DFT results

Q: What does LAK on r2SCAN geometries give for an O atom (bonded to 3 In and 1 Zn; to 2 In and 2 Zn without the defect; 3.20 Å from the defect) at interstitial H (charge +1; as a hydroxyl; nearest metals Zn at 2.4 Å, Zn at 2.4 Å, In at 2.7 Å, In at 2.8 Å and In at 2.8 Å) in amorphous oxide with a metal composition of In:Ga:Zn = 2:1:3 (remark: such values missed their lab check; a learned potential made the glass)?
A: The quadrupole coupling C_Q of ¹⁷O is 1.57 MHz.

Q: What does HSE06 on r2SCAN geometries give for an O atom (bonded to 3 In and 1 Zn; 3.33 Å from the defect) at interstitial H (charge -1; as H on metal; nearest metals In at 1.8 Å, In at 2.0 Å, In at 3.3 Å, Zn at 3.4 Å and Ga at 3.4 Å) in InGaZnO$_4$ (amorphous, low density, 5.53 g/cm³) (remark: such values missed their lab check; a learned potential made the glass; usually not the lowest form at this charge)?
A: The quadrupole coupling C_Q of ¹⁷O is 3.83 MHz.

Task: estimate the LAK on r2SCAN geometries result for an O atom (bonded to 4 In; 3.37 Å from the defect) at an O vacancy holding one H (charge +1; as H on metal; the missing O was bonded to 3 In; nearest metals In at 2.2 Å, In at 2.2 Å, In at 2.3 Å, In at 3.8 Å and In at 3.8 Å) in am-In$_2$O$_3$ (remark: such values missed their lab check; a learned potential made the glass).
Answer: quadrupole coupling C_Q of ¹⁷O 2.02 MHz

Q: What does LAK on r2SCAN geometries give for an O atom (bonded to 2 In and 1 Ga; 3.45 Å from the defect) at an O vacancy holding two H (charge +2; as one H on metal and a hydroxyl; the missing O was bonded to 3 In; nearest metals In at 1.9 Å, In at 2.1 Å, In at 2.3 Å, In at 3.1 Å and Ga at 3.3 Å) in amorphous oxide with a metal composition of In:Ga:Zn = 2:1:1 (remark: such values missed their lab check; a learned potential made the glass)?
A: The quadrupole coupling C_Q of ¹⁷O is 3.10 MHz.